A Zn interstitial defect in t-zirconium dioxide was studied in r2SCAN with HSE06 band edges (remark: further charges may be stable), where its (2+/0) charge transition level above the VBM equals 4.93 eV and its (2+/0) charge transition level below the CBM equals 0.78 eV. Within HSE, an O vacancy defect in (benzene)tricarbonylchromium in P2_1/m, no. 11 (site 4f at 0.43 0.06 0.28) is found to have a (0/-) charge transition level above the VBM of 4.02 eV and a (0/-) charge transition level below the CBM of 0.15 eV. Within HSE, Zn on the Cu site in kesterite copper zinc tin sulfide (site 2c at 0 0.5 0.25) is found to have a (+/0) charge transition level above the VBM of 1.29 eV and a (+/0) charge transition level below the CBM of 0.02 eV. Within HSE, a Ge vacancy defect in strontium orthogermanate in Fddd, no. 70 is found to have a (0/2-) charge transition level above the VBM of 3.34 eV, a (0/2-) charge transition level below the CBM of 1.89 eV, a (2-/3-) charge transition level above the VBM of 4.11 eV, a (2-/3-) charge transition level below the CBM of 1.12 eV, a (3-/4-) charge transition level above the VBM of 4.15 eV and a (3-/4-) charge transition level below the CBM of 1.08 eV. Within HSE, a Mg vacancy defect in Mg2SnGeN4 in Pmn2_1, no. 31 is found to have a (4+/3+) charge transition level above the VBM of 0.08 eV and a (4+/3+) charge transition level below the CBM of 2.66 eV. Within r2SCAN with HSE06 band edges, Si on the Ga site in Ga7AlP8 in F-43m, no. 216 (site 4a at 0 0 0) is found to have a (+/0) charge transition level above the VBM of 2.23 eV and a (+/0) charge transition level below the CBM of 0.04 eV. Li on the Zn site in ZnIn2TeSe3 in P1, no. 1 was studied in DD-RSH-CAM (remark: further charges may be stable), where its (0/-) charge transition level above the VBM equals 0.23 eV and its (0/-) charge transition level below the CBM equals 1.75 eV. Li on the Zn site in AgZnAsO4 in I-4, no. 82 was studied in HSE (remark: further charges may be stable), where its (0/-) charge transition level above the VBM equals 0.72 eV and its (0/-) charge transition level below the CBM equals 2.09 eV. In vacancy in Ba2BiInSe5 in Cmc21 was studied in r2SCAN+rVV10 with HSE06 band edges (remark: further charges may be stable), where its (3+/+) charge transition level above the VBM equals 0.23 eV, its (3+/+) charge transition level below the CBM equals 1.55 eV, its (+/-) charge transition level above the VBM equals 0.75 eV, its (+/-) charge transition level below the CBM equals 1.03 eV, its (-/3-) charge transition level above the VBM equals 1.07 eV and its (-/3-) charge transition level below the CBM equals 0.71 eV. A C–B defect pair (C_N–B_N) in h-boron nitride in P6_3/mmc, no. 194 was studied in HSE (remark: B_N–C_N(+3) may not be converged), where its (3+/+) charge transition level above the VBM equals 0.06 eV and its (3+/+) charge transition level below the CBM equals 5.49 eV. Within HSE, Cu on Zn's site in Ca3Cu2Zn2As4 in P-3m1 is found to have a (0/-) charge transition level above the VBM of 0.00 eV and a (0/-) charge transition level below the CBM of 0.67 eV. An In vacancy defect in ScInTe3 in Cmc2_1, no. 36 was studied in r2SCAN+rVV10 with HSE06 band edges (remark: further charges may be stable), where its (+/-) charge transition level above the VBM equals 0.23 eV, its (+/-) charge transition level below the CBM equals 0.93 eV, its (-/2-) charge transition level above the VBM equals 0.54 eV, its (-/2-) charge transition level below the CBM equals 0.62 eV, its (2-/3-) charge transition level above the VBM equals 0.71 eV and its (2-/3-) charge transition level below the CBM equals 0.45 eV.